Calculated properties

compound; space group; system; theory; remark; result
SnO₂ in the amorphous state; -; one Ne atom, lowest-energy site in one cell, centered 2.38 Å from the nearest atom of the pristine glass, shortest contact Ne–O 2.49 Å; rev-vdW-DF2 on r2SCAN+rVV10 geometries; "not checked against measurements; a learned potential made the glass"; solution energy (from the free gas, negative if bound) 0.33 eV
monoclinic HfO₂; -; defect pair of an In substitutional on Hf and a Nb substitutional on Hf, charge -1, spin 1/2, about C1 symmetry, nucleus: Nb with 7 O at 1.94 to 2.27 Å, part of the defect and with the most spin; HSE; "transition-metal guests' couplings missed their lab check; much of the isotropic part may be the PAW potential's error; the PAW potential put a test molecule's isotropic part far off; the orbital term is left out, and may be large"; "principal ⁹³Nb hyperfine value (smallest in size) -30.1 MHz; principal ⁹³Nb hyperfine value (middle in size) -348 MHz; principal ⁹³Nb hyperfine value (largest in size) -380 MHz; core-polarization part of the isotropic ⁹³Nb hyperfine coupling -49.4 MHz"
breaking of the Ta-O bond in a cluster model of Ta₂O₅, TaO(OH)₂-OTaO(OH)₂, on reaction with H₃PO₄ in the aqueous phase; -; plus 4 explicit H2O, etchant conc. 1 M, route beginning with attachment of the incoming group to the metal; ωB97M-V/SMD//B3LYP-D4; "this method missed its lab check; includes the metal's uptake of water; the metal may hold too few waters; forms with a further bridge, which can be much lower, were left out"; "electronic energy of the reactant complex relative to the separated reactants -183.3 kJ/mol; electronic energy of the first transition state relative to the separated reactants (Ta-O forms) -154.5 kJ/mol; electronic energy of the first intermediate relative to the separated reactants (with the bond whole and a new group other than water on the metal) -202.7 kJ/mol; electronic energy of the second transition state relative to the separated reactants (Ta-O forms) -178.8 kJ/mol; electronic energy of the second intermediate relative to the separated reactants (with the bond whole and a new group other than water on the metal) -201.6 kJ/mol; electronic energy of the third transition state relative to the separated reactants (H transfer) -159.9 kJ/mol"
β-Si3N4; P63/m; Ge on Si's site next to Ge on Si's site, net spin 0 μB at charge 0 and 1 μB at charge -1; HSE; "one charge is never the lowest (negative U); the pair isn't bound at some charges; from an extrapolated curve; such barriers missed their lab check, and real ones can be far lower"; "classical capture barrier from the configuration-coordinate curves (electron capture at charge 0) 0.27 eV; Marcus capture barrier (electron capture at charge 0) 0.28 eV"
amorphous gallium zinc oxide (1:2 Ga:Zn) with one O replaced by Cl; -; per-site values, averaged; r²SCAN; "a learned potential made the glass; not checked against measurements"; Fermi level, counted upwards from the conduction band minimum, at which the ion takes two electrons and parts into a neutral O vacancy and a distant ion (charge +1) 0.28 eV
hydroxylated hexagonal (wurtzite) ZnO(101̄0) with terminal OH at 3.0, bridging OH at 3.0 and H₂O at 3.0 per nm²; -; "C atom (in C2H6Ga; bonded to 3 H and Ga; one of 2 alike) of the adsorbed product of the step O-H* + GaMe3 → O-GaMe2* + CH4, at a coverage of 0.75/nm²"; HSE06 ΔSCF on r2SCAN+rVV10 geometries; "its lab check passed, but had no case like this; the product may have lower forms"; core-level C 1s binding energy (from the vacuum level of the adsorbate-free surface, calibrated to one measured line) 288.58 eV
amorphous multicomponent oxide with In, Ga and Zn cations in a mole ratio of 1:4:1; -; "Ga atom (bonded to 4 O; to 5 O without the defect; 2.73 Å from the defect) at interstitial H (charge +1; as a hydroxyl; nearest metals Ga at 2.3 Å, Zn at 2.4 Å, Zn at 2.4 Å, Ga at 2.7 Å and Ga at 3.0 Å)"; r²SCAN; "not checked against measurements; a learned potential made the glass; without the cell's charged background, about 0.2 eV higher per unit of positive charge; with the core hole its sign may differ"; "initial-state Ga 1s binding-energy shift (relative to its element's mean in the defect-free film) -0.04 eV; initial-state Ga 1s binding-energy shift (relative to the same atom without the defect) 0.09 eV"
freestanding Hf₀.₅Zr₀.₅O₂ membrane with (100) faces and 6 cation layers, derived from the polar oIII polymorph (Pca2_1); -; polar axis c, Hf and Zr in alternate planes, 1×2 cell, bare, doped with 1 Y for Hf and 1 interstitial H per 51 Å² cell, dopants in the second cation layer at the face with the lower vacuum level before doping; one-shot HSE06 on r2SCAN+rVV10 orbitals and geometries; "the same calculation in r2SCAN+rVV10 missed its lab check; includes a move of the H to the surface; the doped film is only metastable with the dopants in the middle"; segregation energy from the film's middle (negative if favorable) -1.148 eV per Y
TiO₂ in the amorphous state; -; one N2 molecule, at one cell's bottleneck, in a ring of 7 Ti and 7 O atoms, centred 0.75 Å from the nearest atom of the undisturbed glass, closest contact N to O 2.07 Å; r2SCAN on r2SCAN+rVV10 geometries; "not checked against measurements; a learned potential made the glass; bonds of the glass change; a lower path may be missing"; "barrier to permeation (highest point of the easiest path through the glass, relative to the free gas) 4.36 eV; barrier to diffusion (highest point of the easiest path through the glass, relative to the lowest site) 2.82 eV"
5.9 HCl nm⁻² on initially bare Si(111) with the (2×2) adatom–rest-atom reconstruction; -; removal of one surface atom as SiCl2(g), lateral cell area of 1.53 nm²; rev-vdW-DF2//r2SCAN+rVV10; "not checked against measurements; a rebuilt layer, which a real surface needn't reach; an upper bound"; removal energy (at the easiest site found, with any ligands taken from the surface) 1.75 eV
one He atom on isolated single-sheet h-BN with a divacancy defect; -; at the saddle point for passage through the sheet; rev-vdW-DF2 on r2SCAN+rVV10 geometries; -; "size of the largest atomic moment that opposes the main one (in its PAW sphere) 0.61 μB; size of the largest atomic moment (in its PAW sphere) 0.61 μB"
chromium at the [11̄0] tilt Σ3 (112) symmetric coincidence-site-lattice grain boundary in BCC Mo; -; on the most open Mo site of the GB, 1 solute/0.73 nm²; r²SCAN; this method missed its lab check; segregation energy from a substitutional site in bulk Mo (negative if bound) 0.01 eV
Fe_W+O_Se complex, two substituents on neighbouring sites, in isolated free-standing monolayer 2H-WSe₂; -; -; HSE; such sites, shapes and spins missed their lab check; "distance from the O atom to its nearest neighbour, W (charge 0) 2.01 Å; Bader charge of the O atom (charge 0) -1.17 e; distance from the Fe atom to its nearest neighbour, O (charge -1) 2.10 Å; Bader charge of the Fe atom (charge -1) 1.13 e; distance from the O atom to its nearest neighbour, W (charge -1) 2.00 Å; Bader charge of the O atom (charge -1) -1.17 e"
the aqueous cleavage of the Hf-O bond of Hf(OH)F2-OHf(OH)3 (a cluster model of HfO2) by H2O2 (keeping its O-O bond); -; 3 further explicit waters, etchant at 1 mol/L, a path on which the metal first binds the new group; r2SCAN-D4/SMD//B3LYP-D4; "this method missed its lab check; includes the metal's uptake of water; the metal may hold too few waters; forms with a further bridge, which can be much lower, were left out"; "Gibbs energy of the reactant complex relative to the separated reactants (25 °C) -95.2 kJ/mol; Gibbs energy of the first transition state relative to the separated reactants (Hf-O forms, 25 °C) -76.9 kJ/mol; Gibbs energy of the first intermediate relative to the separated reactants (with the bond whole and a new group other than water on the metal, 25 °C) -110.0 kJ/mol; Gibbs energy of the second intermediate relative to the separated reactants (with the bond whole and a new group other than water on the metal, 25 °C) -136.9 kJ/mol; Gibbs energy of the third transition state relative to the separated reactants (Hf-O breaks, 25 °C) -76.7 kJ/mol; Gibbs energy of the product complex relative to the separated reactants (25 °C) -100.7 kJ/mol"
O diffusion along the Σ9 (111)/(-1-15)[1-10] asymmetric tilt grain boundary in fcc Cu; -; -; GGA-PBEsol; the same calculation in r2SCAN missed its lab check; segregation energy from its most stable site in bulk Cu (negative if bound) -0.85 eV
chlorine interstitial (Cl_i) in amorphous Ga-Zn oxide with Ga:Zn = 5:1; -; per-site values, averaged; DD-PBE0; "a learned potential made the glass; not checked against measurements; a lower hop is often missed; one hop doesn't show how mobile it is"; lowest single-hop barrier (charge -1, Cl moves to another place) 1.28 eV
the reaction CH3CH2I* → CH2CH2I* + H* on Rh(111) precovered with 3.0 CH2CHCH2 per nm²; -; 1.01 nm² cell; RPBE//rev-vdW-DF2; the reactant is unbound in this method, so this means little; activation barrier from the adsorbed reactant 1.65 eV
pristine TiN(100); -; "surface Ti atom (bonded to 5 N, and to Co and C of the adsorbate; 0.3 Å above the adsorbate-free surface's top heavy atom) beside the adsorbed product of the step CoCp(CO)2 → Co(C5H5)(CO)* + CO*, at a coverage of 0.86/nm²"; r2SCAN on r2SCAN+rVV10 geometries; the product may have lower forms; "Bader charge of Ti (ground state) 1.80 e; Bader charge of Ti (with the core hole, counting its charge) 1.44 e"
α-cristobalite SiO₂(101) slab with single (Q3) silanols at a coverage of 4.9 nm⁻²; -; "O atom (in C4H13N2OV; bonded to H and V; accepting 2 H bonds from O) of the adsorbed product of the step O-V(NMe2)3* + H2O → O-V(NMe2)2(OH)* + HNMe2 (earlier: V(NMe2)4 binds at O-H and loses NMe2 as HNMe2), at a coverage of 0.61/nm²"; HSE06 ΔSCF on r2SCAN+rVV10 geometries; "its lab check passed, but had no case like this; the product may have lower forms"; "core-level O 1s binding energy (from the vacuum level of the adsorbate-free surface, calibrated to one measured line) 537.82 eV; core-level O 1s binding-energy shift (relative to the substrate's own line) -0.13 eV"
amorphous multicomponent oxide with In, Ga and Zn cations in a mole ratio of 1:1:4; -; "O atom (bonded to 1 In and 3 Zn; 2.95 Å from the defect) at an O vacancy holding one H (charge -1; as H on metal; the missing O was bonded to 1 Ga and 2 Zn; nearest metals Ga at 1.6 Å, Zn at 1.7 Å, Zn at 2.3 Å, Zn at 3.1 Å and Zn at 3.2 Å)"; LAK on r2SCAN geometries; "such values missed their lab check; a learned potential made the glass; metals trap two of the electrons, and in HSE06 such forms are almost never as stable as charge +1; the sign means little, as η is near 1"; quadrupole coupling C_Q of ¹⁷O 2.14 MHz
GaAs; F4̄3m; P on As's site at the As core of the 30° Shockley partial, Burgers vector 1/6⟨112⟩, line along ⟨110⟩, glide plane (111), core structure: glide set, with its core atoms paired along the line, one defect per 16.0 Å of line; HSE06 on r2SCAN geometries; the same calculation in r2SCAN missed its lab check in Si; binding energy to the dislocation (positive if they attract, charge 0) 0.11 eV
the reaction 3 Mo(N(CH3)2)4(g) + SiH3N(CH3)2(g) → Mo3Si(s) + 8 HN(CH3)2(g) + 5 CH3NCH2(g); -; -; CCSD(T) with measured sublimation enthalpies and rev-vdW-DF2's formation energy of the solid; -; reaction enthalpy at 298 K -2.39 eV
2H-MoSe2; P63/mmc; Ag on Mo's site, with the pure elements as reservoirs; HSE; "a hybrid suits this metal reservoir poorly; not checked against measurements"; "formation energy with Fermi level in mid gap 5.86 eV; most stable charge with Fermi level in mid gap -1 e; formation energy with Fermi level at valence band top (charge 0) 5.94 eV; formation energy with Fermi level at valence band top (charge -1) 6.57 eV; formation energy with Fermi level at valence band top (charge -2) 7.72 eV"
the reaction Ir(EtCp)(CO)2* → Ir(cyclo[C(CHCH3)CHCHCHCH])(CO)2* + H* on Ir(111) precovered with 5.6 CO per nm²; -; 1.61 nm² cell; r2SCAN+rVV10//rev-vdW-DF2; the same calculation in rev-vdW-DF2 missed its lab check on clean surfaces' barriers; activation barrier from the adsorbed reactant 0.70 eV
unsaturated bond on a Ge atom bonded to three other Ge atoms, close to the interface of SiO₂ on Ge(001); -; 1.1 Å into the Ge from interface 2, total charge 0, reaction: Ge-H → bare Ge + H in a nearby bond; r2SCAN + harmonic transition-state theory; "one path at one site in one model; only H's modes are counted; no tunnelling; not checked against measurements"; "kinetic isotope effect on the forward rate, hydrogen over deuterium (at 125 °C) 1.9; kinetic isotope effect on the forward rate, hydrogen over deuterium (at 400 °C) 1.6"
amorphous In-Ga-Zn oxide (In:Ga:Zn = 3:1:2); -; "O atom (bonded to 1 In, 1 Ga and 1 Zn; 2.86 Å from the defect) at an O vacancy holding two H (charge 0; as two H on metals; the missing O was bonded to 1 In and 2 Zn; nearest metals Zn at 2.0 Å, In at 2.0 Å, Zn at 2.3 Å, In at 3.2 Å and Ga at 3.5 Å)"; r²SCAN; "such values missed their lab check; a learned potential made the glass"; "quadrupole coupling C_Q of ¹⁷O 3.66 MHz; field-gradient asymmetry η 0.77"
amorphous multicomponent oxide with In, Ga and Zn cations in a mole ratio of 3:2:1; -; "Ga atom (bonded to 4 O; 3.32 Å from the defect) at interstitial H (charge -1; as H on metal; nearest metals In at 1.9 Å, In at 1.9 Å, Zn at 2.3 Å, In at 2.7 Å and Ga at 3.3 Å)"; r²SCAN; "not checked against measurements; a learned potential made the glass; usually not the lowest form at this charge; without the cell's charged background, about 0.2 eV higher per unit of positive charge; with the core hole its sign may differ"; "initial-state Ga 1s binding-energy shift (relative to its element's mean in the defect-free film) -0.08 eV; initial-state Ga 1s binding-energy shift (relative to the same atom without the defect) 0.08 eV"
ZnS; F-43m; in tension along [110], other stresses relaxed; RPBE; -; "true tensile stress (at 15% tensile strain) 8.62 GPa; true tensile stress (at 17.5% tensile strain) 9.18 GPa; true tensile stress (at 20% tensile strain) 9.53 GPa; true tensile stress (at 22.5% tensile strain) 9.72 GPa; true tensile stress (at 25% tensile strain) 9.74 GPa; true tensile stress (at 27.5% tensile strain) 9.65 GPa"
an O vacancy holding one H in amorphous In-Ti oxide (In:Ti = 5:1); -; mean over sites; DD-PBE0; "a learned potential made the glass; not checked against measurements; leaves out levels buried in the valence band, so may be too shallow; some of its traps are shallow in r2SCAN, and may ionise in a larger cell"; filled Kohn-Sham defect level relative to the conduction band minimum (charge -1) -1.62 eV
one O atom on free-standing graphene with a single C vacancy whose 3 rim atoms are replaced by N; -; -; transition-state theory on HSE06-D3(BJ) on r2SCAN+rVV10 geometries; "not checked against measurements; bonds of the sheet break open; rough, by a factor of ten or more; no tunnelling"; "log10 of the rate of crossing the barrier through the sheet in s⁻¹ (from where it lands, 25 °C) -29.8; log10 of the rate of crossing the barrier through the sheet in s⁻¹ (from where it lands, 400 °C) -6.2"
amorphous InZnO_x (In/Zn = 1/2); -; "O atom (of a hydroxyl; neighbours Zn at 2.11 Å (which has 5 O), Zn at 2.13 Å (4 O), In at 2.32 Å (5 O); H at 0.989 Å; 0.99 Å from the defect) at interstitial H (charge +1; as a hydroxyl; nearest metals Zn at 2.4 Å, Zn at 2.5 Å, Zn at 2.6 Å, In at 2.7 Å and Zn at 3.0 Å)"; HSE06 ΔSCF on r2SCAN geometries; "a learned potential made the glass; without the cell's charged background, about 0.2 eV higher per unit of positive charge"; core-level O 1s binding-energy shift (relative to its element's mean in the defect-free film) 1.42 eV
single added Ni atom in borophosphosilicate glass of composition B:P:Si = 3:2:14; -; EF = Eg/2 above the VBM; r²SCAN; "not checked against measurements; the glass is a bond-switching model"; most stable charge state 1 e